Calculated properties

Q: What does r2SCAN meta-GGA give for Nb3Mo2Pd (P4/mmm)?
A: The elastic constant (C11) is 347 GPa, the elastic constant (C12) is 160 GPa, the elastic constant (C13) is 139 GPa, the elastic constant (C33) is 322 GPa, the elastic constant (C44) is 41.7 GPa and the elastic constant (C66) is 44.0 GPa.

Q: What does r²SCAN+rVV10 give for Y5Te5S2 (C2/m)?
A: The elastic constant (C11) is 99.3 GPa, the elastic constant (C12) is 48.9 GPa, the elastic constant (C13) is 41.5 GPa, the elastic constant (C22) is 106 GPa, the elastic constant (C23) is 38.1 GPa and the elastic constant (C33) is 109 GPa.

Task: estimate the r2SCAN meta-GGA result for ordered In0.5Ga0.5F2 (Cmcm) (remark: elastically unstable).
Answer: elastic constant (C11) 139 GPa, elastic constant (C12) 21.8 GPa, elastic constant (C13) 22.6 GPa, elastic constant (C22) 41.9 GPa, elastic constant (C23) 38.8 GPa and elastic constant (C33) 120 GPa

Task: estimate the r2SCAN meta-GGA result for Ca2LaCu2Zn2Si4 (Immm).
Answer: elastic constant (C11) 173 GPa, elastic constant (C12) 38.2 GPa, elastic constant (C13) 52.1 GPa, elastic constant (C22) 131 GPa, elastic constant (C23) 42.9 GPa and elastic constant (C33) 161 GPa

Q: What does r²SCAN+U give for CsMo(SO4)2 (P-3)?
A: The elastic constant (C11) is 58.6 GPa, the elastic constant (C12) is 15.0 GPa, the elastic constant (C13) is 17.8 GPa, the elastic constant (C33) is 33.7 GPa, the elastic constant (C44) is 21.6 GPa and the elastic constant (C14) is 0.4 GPa.

Task: estimate the r2SCAN meta-GGA result for MnTi4S8 (C2/m).
Answer: elastic constant (C11) 72.7 GPa, elastic constant (C12) 22.5 GPa, elastic constant (C13) 34.0 GPa, elastic constant (C22) 150 GPa, elastic constant (C23) 28.6 GPa and elastic constant (C33) 127 GPa

Task: estimate the r2SCAN meta-GGA result for CaLaRhGe2 (C2/m).
Answer: elastic constant (C11) 75.1 GPa, elastic constant (C12) 63.7 GPa, elastic constant (C13) 55.4 GPa, elastic constant (C22) 118 GPa, elastic constant (C23) 59.4 GPa and elastic constant (C33) 112 GPa

Task: estimate the r2SCAN meta-GGA result for Y5AlSi2 (I4/mcm).
Answer: elastic constant (C11) 117 GPa, elastic constant (C12) 8.6 GPa, elastic constant (C13) 46.4 GPa, elastic constant (C33) 97.4 GPa, elastic constant (C44) 49.1 GPa and elastic constant (C66) 36.1 GPa